DD-PBE0 on HSE06 geometries predicts that a complex of C on the O site and Sc on the Hf site in baddeleyite-type HfO₂ (charge +1, spin 1, on the O site with 3 Hf at a mean 2.08 Å, about C1 symmetry, nucleus: Sc with 6 O at 2.06 to 2.19 Å and 1 C at 2.31 Å, part of the defect, 2.31 Å from the atom with the most spin) (remark: transition-metal guests' couplings missed their lab check; the ground state is unsure) has an isotropic ⁴⁵Sc hyperfine coupling constant A_iso of 6.11 MHz and an anisotropic hyperfine constant b of ⁴⁵Sc (A∥ = a + 2b) of 7.46 MHz.